First-principles data

Task: estimate the r2SCAN meta-GGA result for Cs2PbBr3I (I4mm).
Answer: m_e* 0.28 m₀

Q: What does DFT-LDA give for MgCd2HgS4 (Amm2)?
A: The m_e* is 0.09 m₀.

Q: What does HSE06 hybrid DFT give for K4H4TeS3 (P1)?
A: The m_e* is 0.41 m₀.

Task: estimate the r2SCAN meta-GGA result for K2CdSiO4 (I-4).
Answer: m_e* 0.47 m₀

Task: estimate the DFT (PBEsol) result for Zn4S2SeTe (R3m) (remark: doubtful: the gap is so narrow that the bands may be inverted).
Answer: m_e* 0.11 m₀

Task: estimate the r2SCAN+D3(BJ) result for K2CdFCl3 (Immm).
Answer: m_e* 0.48 m₀

Q: What does DFT-LDA give for Ca2BiNbO6 (C2/m)?
A: The m_e* is 0.45 m₀.

Task: estimate the LMBJ result for NaLi2Sb (Amm2).
Answer: m_e* 0.30 m₀

Task: estimate the r2SCAN+D4 result for Cd4HgSe5 (R3m).
Answer: m_e* 0.05 m₀

Task: estimate the TASK result for RbAgSi2 (P4/mmm) (remark: doubtful).
Answer: m_e* 0.52 m₀

Task: estimate the DFT-LDA result for GeSi7C8 (F-43m).
Answer: m_e* 0.31 m₀

Q: What does HSE06 hybrid DFT give for SnC5Si2 (I-4)?
A: The m_e* is 0.46 m₀.

Q: What does HSE06 hybrid DFT give for KNaHOCl (Pm)?
A: The m_e* is 0.45 m₀.

Task: estimate the r2SCAN meta-GGA result for Na2LiMoF6 (Fm-3m).
Answer: m_e* 0.59 m₀

Task: estimate the HSE06 hybrid DFT result for antimony pentasulfide (C2/c).
Answer: m_e* 0.24 m₀

Q: What does r2SCAN+D4 give for BaMgC2O6 (R-3)?
A: The m_e* is 0.94 m₀.